Simulation summary

Ir3Ge7 (Im-3m), r²SCAN geometry by DFT-HSE06 (remark: its Fermi surface is small, so slight doping could change this greatly) → ρ₀ × λ, isotropic constant electron mean free path 428 ×10⁻¹⁶ Ω m²
the gas-phase dissociation CrI2 → CrI + I by r2SCAN-D4//ωB97X-D3(BJ) (remark: not checked against measurements) → energy required to break the bond at T = 0 K 2.54 eV
Mo atom inserted into amorphous HfSiO4, q = +2, average of the lowest-energy sites of the cells by DFT-r2SCAN (remark: this method missed its lab check; a learned potential made the glass) → distance from Mo to its nearest neighbor 2.12 Å
polar orthorhombic (Pca21) HfO2 with Lu on 6.25% of the cation sites and Nb on 6.25% of the cation sites, mechanically free, single Hf28Lu2Nb2O64 SQS, monodomain, long axis as 1, polarization as 3, sign of P taken from the fluorite reference by DFT (LDA) (remark: not checked against measurements) → piezoelectric coefficient d33 -2.5 pm/V, piezoelectric coefficient d31 -1.7 pm/V, piezoelectric coefficient d32 -1.8 pm/V, piezoelectric coefficient d15 -1.7 pm/V, piezoelectric coefficient d24 8.0 pm/V, effective d33,f of a film clamped by its substrate, along c -3.72 pm/V